Simulation summary

When the Ca_Sr defect in PdSr₂Ba (space group #63) (1 in every 12 substituted) is calculated with DFT-HSE06, the energy of substitution is -0.03 eV.
We ran r²SCAN+D3(BJ) on the C_P defect (site 1 of 2) in Ga₆P₅As (space group #157) (1 in every 15 substituted) (remark: doubtful) and found that its energy of substitution is 2.77 eV.
When Bi substituting for Ni in NiSi2 (space group Fm-3m) (1 in 16) is calculated with r²SCAN+rVV10 (remark: doubtful), the energy of substitution is 6.96 eV.
When the As_Te defect (site 2 of 3) in 1T'-TaTe₂ (1 in every 18 substituted) is calculated with SOGGA (remark: doubtful: it includes the strain energy of another functional's geometry), the energy of substitution is 0.47 eV.
We ran DFT-PBEsol on the Ta_W defect in WCaSr₂N₄ (space group #31) (1 in every 4 substituted) and found that its energy of substitution is 0.71 eV.
When the Nb_Si defect in SiO₂ (space group #182) (1 in every 12 substituted) is calculated with DFT-PBEsol (remark: doubtful: the cell's symmetry or starting geometry may have kept it from a lower structure), the energy of substitution is 2.76 eV.
When the Sn_Sc defect (site 2 of 4) in Sc₄Sr₃O₉ (space group #146) (1 in every 8 substituted) is calculated with DFT-HSE06 (remark: doubtful: it includes the strain energy of another functional's geometry), the energy of substitution is 6.97 eV.
When the Cr_Cd defect in rocksalt CdSe (1 in every 27 substituted) is calculated with PET-OMat-S (machine-learned potential), the energy of substitution is 0.26 eV.
When the Au_Ru defect (site 5 of 5) in IrRu (space group #8) (1 in every 15 substituted) is calculated with DFT-HSE06 (remark: doubtful: it includes the strain energy of another functional's geometry), the energy of substitution is 1.68 eV.
When the Ge_Ga defect in BiGaZr₆ (space group #200) (1 in every 4 substituted) is calculated with DFT-HSE06, the energy of substitution is -0.26 eV.
We ran vdW-DF-cx on the Ti_Zr defect (site 1 of 2) in Co₃ZrB₂ (space group #166) (1 in every 6 substituted) (remark: doubtful: it includes the strain energy of another functional's geometry) and found that its energy of substitution is 0.26 eV.
We ran DFT-PBEsol on the Te_S defect in RuPS (space group #14) (1 in every 12 substituted) and found that its energy of substitution is 1.79 eV.
When the Bi_Ca defect in CaBaGe (space group #62) (1 in every 8 substituted) is calculated with N12 (remark: doubtful: it includes the strain energy of another functional's geometry), the energy of substitution is 0.15 eV.
We ran SevenNet-l3i5 (machine-learned potential) on the Cs_Rb defect in CuRbO₂ (space group #15) (1 in every 8 substituted) and found that its energy of substitution is 0.03 eV.
When Al substituting for Ga in In2Ga2P3As (space group Fmm2) (1 in 8) is calculated with DFT-PBEsol, the energy of substitution is -0.36 eV.
We ran PET-OMAD-S (machine-learned potential) on the La_Hf defect (site 2 of 2) in SnTaHf₂S₈ (space group #156) (1 in every 8 substituted) (remark: doubtful: it includes the strain energy of another functional's geometry) and found that its energy of substitution is 2.00 eV.
When the Pt_Pd defect in AgPdSc (space group #107) (1 in every 9 substituted) is calculated with BEEF-vdW (remark: doubtful: it includes the strain energy of another functional's geometry), the energy of substitution is -0.50 eV.
When Ag substituting for Mg in Ca4MgIn3 (space group R-3m) (1 in 4) is calculated with DFT-r2SCAN, the energy of substitution is -0.19 eV.
When the I_Cl defect (4-fold site) in KCl₃ (space group #2) (1 in every 24 substituted) is calculated with DFT (LDA) (remark: doubtful: it includes the strain energy of another functional's geometry), the energy of substitution is -0.30 eV.
We ran DFT-r2SCAN on the Cl_B defect (site 1 of 3) in W₃Ta₃B₄ (space group #8) (1 in every 12 substituted) and found that its energy of substitution is 5.76 eV.
When the Mo_Zr defect (8-fold site) in Zr₅Si₃N (space group #193) (1 in every 20 substituted) is calculated with r²SCAN+D3(BJ), the energy of substitution is 0.28 eV.
When the Bi_Ge defect in wurtzstannite HgCu₂GeS₄ (1 in every 4 substituted) is calculated with DFT-r2SCAN, the energy of substitution is 1.47 eV.
We ran DFT-HSE06 on the Mg_Sc defect (11-fold site) in ZnPt₂Sc₄ (space group #166) (1 in every 16 substituted) and found that its energy of substitution is 0.29 eV.
When the Ru_Ir defect in IrTaSi (space group #216) (1 in every 16 substituted) is calculated with PET-MAD-S 1.6 (machine-learned potential), the energy of substitution is 0.73 eV.